Relaxed structures from a DFT study of interstitial O near the interface of SiO2 on Si(001) (model 2)

They can include metastable forms and reference structures, such as a clean host or a free molecule. Learned potentials proposed many of the starting structures, and made any amorphous part.

A periodic cell (H6O85Si167, charge -1, net moment 1 μB), relaxed in r2SCAN:
258
Lattice="12.1738 0 0 0 12.1738 0 0.0833 -0.0539 29.9199" pbc="T T T"
H 12.14 8.166 0.069
Si 9.089 6.947 0.24
Si 7.013 10.749 0.488
Si 4.094 5.232 0.649
O 7.904 8.018 0.577
Si 0.925 0.403 0.802
Si 10.03 3.034 1.057
O 8.517 5.7 1.104
O 3.832 6.778 1.053
Si 11.177 7.757 1.105
O 2.03 11.415 1.146
H 3.51 1.211 1.157
Si 4.897 1.742 1.213
Si 0.013 4.108 1.184
Si 10.897 11.645 1.244
Si 7.326 8.853 1.885
O 2.973 9.086 1.892
Si 6.146 0.038 2.189
Si 1.117 2.339 2.276
Si 8.716 4.585 2.271
Si 4.721 3.744 2.36
Si 3.533 7.634 2.407
Si 9.909 1.166 2.458
Si 12.05 6.055 2.469
Si 10.994 9.662 2.465
Si 2.507 10.556 2.451
Si 6.718 4.24 3.548
Si 5.597 7.982 3.474
Si 7.923 0.649 3.618
Si 9.026 9.174 3.601
Si 4.356 11.484 3.601
Si 2.943 2.992 3.67
Si 1.792 6.66 3.707
Si 10.282 5.43 3.841
Si 0.633 10.217 3.83
Si 11.638 1.808 3.858
Si 6.122 6.113 4.887
Si 3.668 1.149 4.965
Si 7.297 2.45 4.994
Si 9.633 7.337 5.035
Si 4.939 9.693 4.995
Si 8.487 10.979 5.001
Si 2.388 4.822 5.052
Si 0.041 12.103 5.12
Si 10.976 3.633 5.171
Si 1.216 8.418 5.165
Si 4.287 5.468 6.306
Si 1.888 0.553 6.413
Si 5.474 1.81 6.35
Si 9.104 3.017 6.426
Si 7.85 6.691 6.397
Si 11.493 7.876 6.428
Si 3.103 9.08 6.394
Si 6.698 10.346 6.392
Si 10.327 11.529 6.394
Si 0.619 4.256 6.494
Si 6.087 -0.007 7.736
Si 4.878 3.646 7.715
Si 3.674 7.26 7.743
Si 9.731 1.178 7.761
Si 1.25 2.384 7.776
Si 8.494 4.862 7.761
Si 12.136 6.079 7.817
Si 7.273 8.52 7.762
Si 10.931 9.719 7.776
Si 2.478 10.906 7.767
Si 7.912 0.57 9.11
Si 11.579 1.765 9.118
Si 3.066 3.027 9.119
Si 6.683 4.238 9.124
Si 1.827 6.706 9.121
Si 5.46 7.906 9.13
Si 9.101 9.11 9.122
Si 0.616 10.321 9.11
Si 4.284 11.558 9.12
Si 10.312 5.451 9.153
Si 3.664 1.192 10.494
Si 7.283 2.378 10.467
Si 10.938 3.589 10.463
Si 2.436 4.865 10.458
Si 6.094 6.089 10.476
Si 9.72 7.308 10.491
Si 1.219 8.527 10.507
Si 4.863 9.744 10.493
Si 8.519 10.935 10.492
Si 12.191 12.122 10.51
Si 9.112 2.951 11.815
Si 0.595 4.241 11.789
Si 4.268 5.475 11.818
Si 6.688 10.358 11.845
Si 1.854 0.557 11.876
Si 5.479 1.782 11.871
Si 7.905 6.721 11.855
Si 11.538 7.931 11.856
Si 3.037 9.178 11.871
Si 10.358 11.494 11.872
Si 1.243 2.433 13.142
Si 8.496 4.815 13.097
Si 12.118 6.062 13.132
Si 3.682 7.327 13.146
Si 9.708 1.127 13.213
Si 4.895 3.65 13.178
Si 7.343 8.592 13.224
Si 10.973 9.714 13.328
Si 6.026 12.117 13.268
Si 2.425 10.939 13.355
Si 1.795 6.728 14.383
Si 11.595 1.786 14.456
Si 3.073 3.034 14.505
Si 6.732 4.26 14.531
Si 10.268 5.418 14.469
Si 5.509 7.956 14.518
Si 7.865 0.508 14.598
Si 9.127 9.159 14.71
Si 0.592 10.343 14.773
Si 4.258 11.498 14.761
Si 2.534 4.975 15.702
Si 10.969 3.592 15.783
Si 6.344 6.196 15.819
Si 7.39 2.432 15.85
Si 9.396 7.105 15.875
Si 12.142 0.14 16.031
Si 3.653 1.284 15.972
Si 1.155 8.342 15.973
Si 4.852 9.565 16.128
Si 8.479 10.98 16.162
O 7.862 6.644 16.435
Si 0.603 4.476 16.968
Si 4.216 6.03 17.037
Si 11.481 7.287 17.131
Si 5.557 1.986 17.204
Si 9.341 2.596 17.182
Si 10.089 0.267 17.259
Si 3.2 8.219 17.305
Si 1.783 0.912 17.363
O 12.113 5.851 17.606
Si 6.742 9.961 17.552
O 5.324 3.339 18.079
H 2.16 11.948 18.239
O 6.001 0.844 18.26
Si 1.457 3.005 18.543
O 11.336 8.104 18.519
O 9.118 3.38 18.627
Si 4.278 4.405 18.711
O 2.971 8.52 18.906
O 2.902 3.601 19.037
Si 6.006 11.605 19.035
O 9.893 10.161 19.207
Si 7.289 8.39 19.348
O 8.84 7.834 19.404
Si 10.47 11.657 19.423
O 6.242 7.136 19.465
Si 10.245 8.637 19.564
O 4.517 11.362 19.634
O 0.496 2.957 19.844
O 12.046 11.698 19.85
O 4.888 4.947 20.103
Si 8.888 3.221 20.232
O 7.054 11.703 20.27
O 7.873 1.991 20.483
Si 2.924 8.324 20.522
H 7.081 9.2 20.568
O 9.629 0.081 20.671
Si 5.394 6.383 20.652
O 2.314 0.035 20.799
O 10.302 2.871 20.925
O 8.245 4.523 20.94
Si 8.099 0.489 21.039
O 4.077 7.276 20.989
O 1.434 7.879 20.966
O 10.976 8.628 20.989
Si 3.64 11.277 20.992
Si 11.875 2.75 21.232
O 3.215 9.741 21.22
Si 0.739 12.099 21.178
O 0.145 1.298 21.782
Si 12.191 7.882 21.763
O 6.361 6.055 21.908
O 11.699 6.351 21.868
O 4.537 11.74 22.238
Si 7.38 4.84 22.299
O 0.634 10.945 22.271
O 12.234 3.827 22.356
H 7.907 0.388 22.485
O 6.585 3.494 22.735
Si 12.021 5.275 23.023
O 0.118 8.623 23.205
O 8.353 5.239 23.523
Si 12.204 10.207 23.565
O 4.923 1.671 23.666
O 1.232 5.745 23.688
Si 4.574 0.1 23.768
O 10.69 10.743 23.759
Si 6.087 2.708 24.068
O 10.883 5.318 24.154
O 3.114 11.99 24.413
O 9.556 3.191 24.725
Si 9.439 4.815 24.653
O 8.162 10.701 24.685
O 5.718 11.601 24.658
O 7.313 1.902 24.776
O 6.038 9.053 24.835
O 5.843 6.346 24.922
O 0.949 10.537 24.858
Si 9.684 11.1 24.984
O 5.451 3.774 25.08
O 3.347 5.419 25.067
O 9.649 0.552 25.175
Si 1.752 5.425 25.174
O 7.988 7.923 25.25
Si 6.674 10.451 25.271
Si 8.815 1.925 25.4
Si 4.875 5.223 25.511
Si 2.391 10.996 25.467
O 1.179 3.944 25.556
Si 6.399 7.668 25.768
O 3.313 9.721 25.785
O 9.129 5.411 26.122
O 1.207 6.588 26.164
O 10.29 10.218 26.199
O 4.985 7.915 26.732
O 0.496 1.572 26.799
O 2.955 2.35 26.755
Si 1.448 2.909 26.777
O 6.719 10.59 26.922
O 2.158 11.733 26.885
O 8.733 2.196 26.991
O 4.856 5.181 27.13
Si 3.84 8.93 27.116
H 3.726 2.762 27.164
O 7.172 7.022 27.159
Si 8.27 5.902 27.411
Si 1.133 7.451 27.533
O 12.074 8.552 27.472
Si 11.136 9.897 27.526
Si 0.919 0.239 27.652
O 2.523 8.235 27.787
O 11.991 11.246 27.828
O 7.421 4.596 27.936
O 5.393 2.905 28.1
O 1.087 3.758 28.096
Si 5.832 4.481 28.185
O 4.449 10.004 28.207
O 5.453 0.268 28.251
Si 5.83 10.847 28.271
O 9.3 0.157 28.489
Si 8.84 1.712 28.507
O 9.263 6.425 28.608
O 0.961 6.335 28.728
O 10.027 9.785 28.736
Si 5.825 1.641 29.021
O 1.27 0.744 29.162
O 7.423 1.758 29.28
Si 1.307 4.827 29.262
O 9.823 2.662 29.379
O 5.502 5.099 29.642
Si 9.393 11.082 29.551
O 2.874 4.7 29.73

A periodic cell (H6O85Si167), relaxed in r2SCAN:
258
Lattice="12.1738 0 0 0 12.1738 0 0.0833 -0.0539 29.9199" pbc="T T T"
H 12.084 8.139 0.068
Si 9.067 6.984 0.342
Si 7.058 10.747 0.551
Si 4.109 5.233 0.678
Si 0.953 0.409 0.835
O 7.811 7.904 0.797
O 8.627 5.555 0.96
H 3.521 1.224 1.131
Si 10.076 3.003 1.107
O 3.826 6.777 1.075
Si 4.906 1.751 1.233
Si 0.036 4.106 1.229
Si 11.171 7.764 1.161
O 2.054 11.417 1.165
Si 10.933 11.642 1.281
O 2.972 9.087 1.901
Si 7.292 8.876 2.019
Si 6.155 0.05 2.219
Si 1.137 2.338 2.31
Si 8.743 4.57 2.263
Si 4.737 3.749 2.383
Si 3.528 7.638 2.43
Si 9.927 1.144 2.492
Si 12.059 6.058 2.499
Si 11.004 9.668 2.507
Si 2.518 10.556 2.474
Si 6.736 4.265 3.548
Si 5.566 8.003 3.537
Si 7.932 0.66 3.645
Si 4.36 11.488 3.624
Si 2.958 3 3.693
Si 1.796 6.668 3.732
Si 9.035 9.203 3.659
Si 10.273 5.449 3.848
Si 11.649 1.811 3.886
Si 0.646 10.227 3.859
Si 6.123 6.119 4.906
Si 3.675 1.154 4.982
Si 7.304 2.471 5.002
Si 4.922 9.711 5.04
Si 8.489 11.003 5.043
Si 2.39 4.827 5.068
Si 9.633 7.346 5.06
Si 0.047 12.11 5.147
Si 10.968 3.645 5.177
Si 1.216 8.424 5.189
Si 4.287 5.469 6.319
Si 1.893 0.559 6.43
Si 5.482 1.819 6.357
Si 9.105 3.024 6.438
Si 7.848 6.694 6.413
Si 11.493 7.88 6.445
Si 3.092 9.088 6.423
Si 6.697 10.352 6.416
Si 10.333 11.541 6.42
Si 0.613 4.261 6.5
Si 6.086 0.002 7.745
Si 4.874 3.647 7.722
Si 9.73 1.187 7.776
Si 1.244 2.39 7.782
Si 8.489 4.863 7.771
Si 12.133 6.079 7.825
Si 3.67 7.259 7.752
Si 7.267 8.52 7.773
Si 10.927 9.721 7.788
Si 2.471 10.914 7.785
Si 7.909 0.572 9.117
Si 11.576 1.768 9.125
Si 3.06 3.027 9.121
Si 6.676 4.236 9.13
Si 1.822 6.704 9.125
Si 5.453 7.902 9.134
Si 9.095 9.108 9.125
Si 0.609 10.323 9.118
Si 4.284 11.559 9.124
Si 10.308 5.449 9.158
Si 3.658 1.189 10.489
Si 7.275 2.377 10.468
Si 10.931 3.587 10.466
Si 2.428 4.863 10.457
Si 6.081 6.084 10.477
Si 9.71 7.304 10.487
Si 1.212 8.524 10.506
Si 4.855 9.739 10.487
Si 8.508 10.93 10.489
Si 12.18 12.12 10.512
Si 9.103 2.946 11.812
Si 0.588 4.237 11.786
Si 4.253 5.47 11.818
Si 7.893 6.715 11.844
Si 11.527 7.926 11.845
Si 6.676 10.348 11.837
Si 1.851 0.545 11.864
Si 5.469 1.778 11.865
Si 3.031 9.171 11.863
Si 10.345 11.483 11.863
Si 1.245 2.42 13.12
Si 8.48 4.811 13.083
Si 12.1 6.058 13.118
Si 3.662 7.321 13.142
Si 9.692 1.113 13.198
Si 4.881 3.642 13.17
Si 7.329 8.579 13.21
Si 10.957 9.702 13.315
Si 2.414 10.926 13.342
Si 6.006 12.104 13.251
Si 11.598 1.759 14.413
Si 1.768 6.726 14.373
Si 3.063 3.018 14.496
Si 6.717 4.254 14.514
Si 10.25 5.413 14.451
Si 5.496 7.943 14.503
Si 7.844 0.486 14.573
Si 9.112 9.135 14.693
Si 0.582 10.319 14.75
Si 4.242 11.493 14.748
Si 10.966 3.567 15.716
Si 2.51 4.963 15.671
Si 7.363 2.413 15.811
Si 6.323 6.184 15.808
Si 9.374 7.088 15.871
Si 12.141 0.112 15.987
Si 3.638 1.271 15.974
Si 1.115 8.328 15.973
Si 4.829 9.556 16.098
Si 8.46 10.952 16.132
O 7.838 6.632 16.431
Si 0.579 4.45 16.921
Si 4.181 6.022 17.006
Si 9.352 2.524 17.071
Si 11.445 7.257 17.145
Si 10.093 0.217 17.2
Si 5.547 1.982 17.196
Si 1.755 0.882 17.349
Si 3.172 8.221 17.268
Si 6.712 9.955 17.523
O 12.087 5.814 17.575
O 5.293 3.328 18.08
O 6.035 0.852 18.249
H 2.131 11.913 18.22
Si 1.399 2.98 18.506
O 9.165 3.282 18.524
O 11.282 7.997 18.576
Si 4.211 4.385 18.663
O 2.948 8.569 18.863
O 2.849 3.563 18.997
Si 6.002 11.605 19.007
O 9.913 10.135 19.161
Si 7.214 8.391 19.323
O 6.164 7.13 19.398
O 8.767 7.852 19.449
Si 10.49 11.632 19.372
Si 10.197 8.612 19.58
O 4.507 11.413 19.616
O 0.414 2.994 19.799
O 12.059 11.671 19.835
Si 8.841 3.178 20.098
O 4.763 4.962 20.069
O 7.058 11.654 20.244
O 7.862 1.939 20.424
Si 2.875 8.385 20.471
O 9.646 0.064 20.62
O 8.02 4.49 20.582
Si 5.288 6.402 20.573
H 6.944 9.174 20.55
O 2.308 0.114 20.788
O 10.217 2.967 20.922
O 1.384 7.944 20.911
Si 8.112 0.447 20.989
O 4.013 7.326 20.957
O 10.912 8.636 21.021
Si 3.62 11.33 20.962
Si 0.728 -0.029 21.151
Si 11.799 2.791 21.189
O 3.172 9.798 21.182
O 0.068 1.329 21.723
O 6.252 6.036 21.829
Si 12.172 7.924 21.752
O 11.721 6.386 21.907
Si 7.319 4.827 22.005
O 4.525 11.759 22.222
O 12.186 3.843 22.337
O 0.683 11.021 22.285
H 7.936 0.354 22.439
O 6.686 3.523 22.72
O 8.664 5.319 22.832
Si 12.06 5.287 23.024
O 0.16 8.668 23.19
Si 0.13 10.245 23.571
O 5.157 1.587 23.707
O 1.295 5.7 23.684
Si 4.693 0.044 23.758
O 10.803 10.793 23.831
Si 6.269 2.697 24.053
O 11.005 5.364 24.243
O 8.344 5.368 24.265
O 3.266 12.004 24.498
O 5.803 11.368 24.555
O 7.541 1.941 24.723
O 1.093 10.522 24.849
O 8.296 10.688 24.786
O 9.831 3.174 24.945
O 5.654 6.374 24.919
Si 9.723 4.786 24.987
O 6.48 8.864 24.953
O 5.605 3.737 25.085
O 3.333 5.164 25.071
Si 9.818 11.106 25.071
Si 1.747 5.354 25.186
O 9.784 0.54 25.327
Si 6.814 10.396 25.335
Si 8.966 1.925 25.499
Si 4.86 5.094 25.501
Si 2.501 11.002 25.506
O 1.074 3.926 25.607
Si 6.181 7.575 25.861
O 3.437 9.724 25.858
O 1.332 6.575 26.178
O 10.379 10.144 26.242
O 9.543 5.369 26.48
O 2.973 2.413 26.696
O 7.519 7.137 26.658
O 0.523 1.52 26.819
Si 1.432 2.885 26.802
O 5.012 7.93 26.928
O 2.224 11.716 26.928
O 6.717 10.566 26.963
O 8.707 2.193 27.069
O 4.89 5.181 27.117
H 3.689 2.74 27.249
Si 3.841 8.985 27.254
Si 8.402 6.024 27.425
O 12.107 8.49 27.505
Si 1.175 7.409 27.564
Si 11.197 9.85 27.594
Si 0.969 0.206 27.692
O 7.422 4.82 27.909
O 2.532 8.255 27.86
O 12.065 11.191 27.872
O 5.519 2.934 28.117
O 1.108 3.695 28.15
Si 5.866 4.524 28.207
O 5.54 0.3 28.269
O 4.479 10.045 28.316
Si 5.883 10.875 28.35
O 9.32 0.133 28.519
Si 8.884 1.693 28.58
O 0.998 6.287 28.736
O 9.162 6.738 28.652
O 10.066 9.77 28.78
Si 5.892 1.667 29.072
O 1.308 0.74 29.188
Si 1.334 4.783 29.302
O 7.483 1.77 29.38
O 9.892 2.64 29.416
O 5.512 5.144 29.648
Si 9.437 11.07 29.601
O 2.912 4.676 29.734

A periodic cell (H6O85Si167), relaxed in r2SCAN:
258
Lattice="12.1738 0 0 0 12.1738 0 0.0833 -0.0539 29.9199" pbc="T T T"
H 12.141 8.177 0.07
Si 9.079 6.93 0.222
Si 6.985 10.742 0.475
Si 4.097 5.245 0.635
O 7.9 7.996 0.595
Si 0.91 0.39 0.788
Si 10.031 3.018 1.069
O 8.528 5.668 1.08
O 3.865 6.792 1.062
Si 11.17 7.745 1.089
O 2.019 11.409 1.147
H 3.511 1.212 1.167
Si 4.901 1.741 1.219
Si 0.011 4.093 1.185
Si 10.882 11.626 1.239
Si 7.32 8.856 1.877
O 2.969 9.084 1.909
Si 6.145 0.029 2.188
Si 1.117 2.325 2.269
Si 4.721 3.75 2.35
Si 8.718 4.578 2.27
Si 3.541 7.635 2.411
Si 9.904 1.144 2.463
Si 12.05 6.048 2.458
Si 10.982 9.643 2.458
Si 2.5 10.557 2.45
Si 6.715 4.24 3.545
Si 5.604 7.983 3.494
Si 7.918 0.641 3.625
Si 9.016 9.167 3.612
Si 4.356 11.486 3.606
Si 2.945 2.99 3.659
Si 1.788 6.65 3.706
Si 10.284 5.429 3.839
Si 0.618 10.213 3.832
Si 11.637 1.802 3.854
Si 6.127 6.109 4.891
Si 3.67 1.149 4.964
Si 7.296 2.449 4.993
Si 2.394 4.813 5.047
Si 9.634 7.33 5.035
Si 4.936 9.693 4.999
Si 8.483 10.974 5.008
Si 0.035 12.097 5.122
Si 10.98 3.63 5.168
Si 1.219 8.411 5.158
Si 4.287 5.465 6.308
Si 1.889 0.555 6.409
Si 5.477 1.811 6.35
Si 9.104 3.018 6.421
Si 7.849 6.689 6.406
Si 11.49 7.874 6.431
Si 3.098 9.079 6.399
Si 6.697 10.348 6.403
Si 10.326 11.527 6.403
Si 0.62 4.255 6.492
Si 6.085 -0.006 7.741
Si 4.883 3.644 7.714
Si 3.676 7.255 7.743
Si 9.731 1.18 7.761
Si 1.255 2.383 7.774
Si 8.502 4.86 7.761
Si 12.146 6.077 7.815
Si 7.273 8.517 7.765
Si 10.932 9.714 7.78
Si 2.475 10.905 7.767
Si 7.915 0.574 9.112
Si 11.582 1.769 9.114
Si 3.07 3.028 9.117
Si 6.684 4.239 9.124
Si 1.827 6.709 9.124
Si 5.455 7.908 9.134
Si 9.1 9.111 9.128
Si 0.619 10.323 9.114
Si 4.284 11.561 9.122
Si 10.313 5.454 9.153
Si 3.668 1.193 10.493
Si 7.288 2.382 10.465
Si 10.948 3.591 10.459
Si 2.444 4.865 10.454
Si 6.101 6.09 10.474
Si 9.727 7.307 10.492
Si 1.224 8.526 10.511
Si 4.862 9.743 10.497
Si 8.522 10.936 10.494
Si 12.193 12.124 10.508
Si 9.117 2.956 11.812
Si 0.6 4.245 11.786
Si 4.269 5.479 11.816
Si 6.69 10.363 11.846
Si 1.859 0.561 11.873
Si 5.485 1.785 11.87
Si 7.904 6.726 11.855
Si 11.541 7.938 11.856
Si 3.036 9.183 11.876
Si 10.365 11.496 11.869
Si 1.252 2.435 13.135
Si 8.504 4.819 13.092
Si 12.126 6.066 13.127
Si 3.69 7.327 13.148
Si 9.716 1.129 13.206
Si 4.904 3.655 13.171
Si 7.352 8.595 13.225
Si 10.979 9.719 13.328
Si 6.032 12.121 13.268
Si 2.428 10.944 13.357
Si 11.604 1.787 14.449
Si 1.795 6.737 14.384
Si 3.08 3.038 14.501
Si 6.736 4.264 14.529
Si 10.274 5.426 14.463
Si 5.513 7.965 14.517
Si 7.877 0.51 14.595
Si 9.136 9.167 14.71
Si 0.598 10.35 14.774
Si 4.266 11.504 14.76
Si 2.552 4.982 15.693
Si 7.405 2.436 15.842
Si 10.982 3.597 15.766
Si 6.355 6.202 15.815
Si 9.407 7.111 15.873
Si 12.148 0.145 16.03
Si 3.662 1.289 15.969
Si 1.162 8.349 15.976
Si 4.862 9.574 16.129
Si 8.488 10.984 16.167
O 7.872 6.646 16.426
Si 0.615 4.474 16.957
Si 4.226 6.038 17.031
Si 11.49 7.287 17.133
Si 5.572 1.988 17.2
Si 9.357 2.607 17.174
Si 10.1 0.276 17.262
Si 3.21 8.226 17.306
Si 1.793 0.912 17.364
O 12.126 5.848 17.587
Si 6.752 9.961 17.555
O 5.351 3.351 18.057
H 2.181 11.948 18.233
O 6.008 0.844 18.251
Si 1.472 3.007 18.542
O 11.348 8.087 18.525
O 9.148 3.404 18.608
Si 4.298 4.404 18.698
O 2.987 8.515 18.903
O 2.926 3.592 19.007
Si 6.02 11.608 19.036
O 9.934 10.168 19.181
O 8.852 7.852 19.409
Si 7.297 8.392 19.36
Si 10.498 11.665 19.427
O 6.262 7.13 19.48
Si 10.262 8.645 19.565
O 4.536 11.357 19.634
O 0.522 2.988 19.847
O 12.077 11.725 19.837
O 4.897 4.944 20.091
Si 8.914 3.221 20.214
O 7.084 11.701 20.253
O 7.906 1.982 20.431
Si 2.937 8.323 20.524
H 7.081 9.209 20.573
O 9.652 0.07 20.678
Si 5.402 6.373 20.659
O 2.35 0.04 20.802
O 10.325 2.867 20.906
O 8.263 4.514 20.932
Si 8.12 0.493 21.029
O 4.087 7.268 20.987
O 1.446 7.878 20.957
O 10.991 8.643 20.989
Si 3.672 11.274 21.006
Si 11.896 2.761 21.233
O 3.229 9.74 21.215
Si 0.773 12.111 21.172
O 0.181 1.312 21.775
Si 12.207 7.892 21.76
O 6.355 6.015 21.917
O 11.707 6.362 21.862
O 4.586 11.71 22.241
Si 7.384 4.801 22.289
O 0.654 10.947 22.251
O 12.231 3.839 22.364
H 7.914 0.419 22.473
O 6.619 3.432 22.708
Si 12.022 5.29 23.024
O 0.136 8.633 23.201
O 8.338 5.224 23.524
Si 12.216 10.221 23.548
O 4.987 1.586 23.718
O 1.227 5.763 23.697
O 10.704 10.755 23.73
Si 4.668 -0.003 23.803
Si 6.126 2.661 24.06
O 10.872 5.347 24.144
O 3.179 11.919 24.421
Si 9.441 4.812 24.645
O 8.159 10.794 24.594
O 9.595 3.199 24.741
O 5.785 11.451 24.66
O 7.363 1.9 24.787
O 5.722 8.994 24.755
O 0.946 10.561 24.846
Si 9.679 11.116 24.941
O 5.495 3.781 25.024
O 3.367 5.401 25.024
O 5.847 6.382 24.976
O 9.715 0.563 25.184
Si 1.772 5.437 25.173
Si 6.761 10.218 25.269
Si 8.86 1.92 25.406
Si 4.89 5.201 25.483
Si 2.391 10.986 25.469
O 1.175 3.971 25.574
O 7.579 8.626 25.583
Si 6.22 7.702 25.907
O 3.228 9.668 25.852
O 9.101 5.456 26.09
O 1.272 6.613 26.174
O 10.249 10.2 26.162
O 2.955 2.347 26.714
O 0.483 1.579 26.787
Si 1.45 2.906 26.767
O 4.887 7.92 26.886
O 6.642 10.574 26.926
O 2.149 11.747 26.876
O 8.772 2.202 26.997
H 3.725 2.737 27.146
O 4.844 5.142 27.103
O 7.097 6.945 27.161
Si 3.739 8.962 27.224
Si 8.236 5.878 27.398
O 12.019 8.531 27.445
Si 1.088 7.448 27.548
Si 11.101 9.892 27.487
Si 0.894 0.234 27.627
O 11.966 11.236 27.787
O 7.421 4.55 27.926
O 2.439 8.262 27.913
O 5.369 2.898 28.11
O 1.11 3.722 28.113
Si 5.825 4.467 28.168
O 5.42 0.277 28.272
O 4.374 10.048 28.274
Si 5.783 10.857 28.253
O 9.294 0.155 28.499
Si 8.841 1.712 28.508
O 9.229 6.424 28.588
O 0.882 6.305 28.714
O 10.005 9.781 28.715
Si 5.82 1.642 29.026
O 1.236 0.723 29.149
O 7.419 1.759 29.272
Si 1.289 4.817 29.257
O 9.821 2.653 29.396
Si 9.374 11.067 29.537
O 5.494 5.107 29.618
O 2.853 4.745 29.742
